First-principles data

crystal	space group	system	functional	remark	result	experiment
Ti$_{2}$ZnMnO$_{6}$	R3, No. 146	Cd-for-Zn substitution (Cd$_{\mathrm{Zn}}$), 1 of 4 replaced	DFT (r2SCAN)	-	lattice constant a 5.124 Å; lattice constant c 14.15 Å; mean distance from the doped site to its 6 nearest neighbours 2.265 Å; change in volume per atom 1.862 %	-
AlNiCo$_{2}$(100) surface	I$\bar{4}$m2, No. 119	3.6 Å thick layer	mBEEF	-	work function 4.71 eV	-
CoTeBr	Pmmn, No. 59	2D slab, layer count 1	vdW-DF	-	density of states within about 0.2 eV of the Fermi level 0.444 states/eV per atom; largest spin moment on one atom 0.000 μB	-
ordered Ga$_{0.75}$Al$_{0.25}$As$_{0.875}$Sb$_{0.125}$	Pmm2, No. 25	S-for-As substitution (S$_{\mathrm{As}}$) (site 3 of 4), 1 of 14 replaced	mBEEF	doubtful: it includes the strain energy of another functional's geometry	substitution energy 0.67 eV	-
RhCaP(100) surface	I4$_{1}$md, No. 109	8.2 Å thick layer	DFT-LDA	-	calculated band gap 0.00 eV	-
ordered Mg$_{3}$In$_{0.5}$Al$_{0.5}$	P4/mmm, No. 123	Ag-for-Mg substitution (Ag$_{\mathrm{Mg}}$) (next to 2 Al, 2 In and 8 Mg), with 4.17% silver	rMS-RPBEl	-	density of states within about 0.4 eV of the Fermi level 0.397 states/eV per atom	-
Al$_{6}$P$_{5}$As	C222, No. 21	Te-for-As substitution (Te$_{\mathrm{As}}$), 1 of 6 replaced	hybrid DFT (HSE06)	-	calculated widest gap near the Fermi level 2.035 eV; calculated gap between filled and empty levels 0.000 eV	-
Nb$_{2}$SrKO$_{6}$	Cmmm, No. 65	C-for-O substitution (C$_{\mathrm{O}}$) (site 1 of 2), 1 of 18 replaced	AM05	doubtful: it includes the strain energy of another functional's geometry	substitution energy 6.86 eV	-
Ag3NO3Se	R3c	Bi substituting for Se, 1 in 4	DFT (PBEsol)	-	substitution energy 1.10 eV	-
Hf$_{2}$CSn	R3m, No. 160	neutral Hf vacancy (V$_{\mathrm{Hf}}$) (site 2 of 2), 28-atom host supercell, chemical potentials taken from the elemental phases	optPBE-vdW	doubtful: it includes the strain energy of another functional's geometry	formation energy 3.69 eV	-
cinnabar-type mercuric selenide	-	Pb-for-Hg substitution (Pb$_{\mathrm{Hg}}$), 1 of 12 replaced	optB88-vdW	doubtful: it includes the strain energy of another functional's geometry	substitution energy -0.52 eV	-
anti-ThCr2Si2-type BiLa$_{2}$O$_{2}$	-	-	LDA (VWN)	-	density of states within about 0.4 eV of the Fermi level 0.167 states/eV per atom	-
GdCuGe	P63/mmc	Sn substituting for Ge, 1 in 8	DFT (PBEsol)	-	substitution energy 0.52 eV	-
Zn$_{4}$Hg$_{2}$S$_{3}$Se$_{3}$	P1, No. 1	neutral interstitial S (S$_{\mathrm{i}}$), 24-atom supercell	DFT-LDA	-	calculated widest gap near the Fermi level 0.336 eV; calculated gap between filled and empty levels 0.336 eV	-
HK3OS4W	Pmn21	vanadium replacing W, 1/4 substitution	DFT (PBEsol)	-	net spin moment of the cell 1 μB; largest spin moment on one atom 0.197 μB	-
ordered In$_{0.75}$Ga$_{0.25}$As$_{0.625}$Sb$_{0.375}$	Cm, No. 8	neutral Sb-on-As antisite defect (Sb$_{\mathrm{As}}$) (site 5 of 5), 32-atom supercell	DFT (r2SCAN)	-	mean outward shift of the defect site's first shell of neighbours 0.121 Å; largest shift of a host atom 0.162 Å	-
Cd2HgSe2Te	P3m1	(11-20) surface, 4.4 Å film	DFT (r2SCAN)	-	ionization potential 5.68 eV	-
ZrTe (zirconium monotelluride)	P4/nmm, No. 129	2D slab, 2 layers thick	rVV10	-	cleavage energy 0.62 J/m²	-
Pd3TeS2	R32	-	hybrid DFT (HSE06)	-	density of states within about 0.4 eV of the Fermi level 0.441 states/eV per atom	-
ordered Na$_{0.5}$Li$_{0.5}$BeP	P$\bar{3}$m1, No. 164	-	DFT (r2SCAN)	-	mean electron effective mass 0.43 electron masses	-
CuPd$_{2}$CoO	P4/mmm, No. 123	-	DFT (r2SCAN)	doubtful: the cell and its end members may not have kept one structure	energy of mixing from Pd3CuO and Co3CuO in the Pm-3m structure -54.98 meV/atom	-
CaC2-type cerium dicarbide(110) surface	-	15.7 Å thick layer	hybrid DFT (HSE06)	-	work function 2.28 eV	CeC2 (I4/mmm): work function 2.49 eV
Sn$_{2}$AuPdLa(010) surface	P2$_{1}$/m, No. 11	4.6 Å thick layer	HISS+SOC	-	density of states within about 0.2 eV of the Fermi level 0.599 states/eV per atom	-
Ga4N3As	Cm	(010) surface, 5.0 Å film	DFT (r2SCAN)	-	ionization potential 5.49 eV	-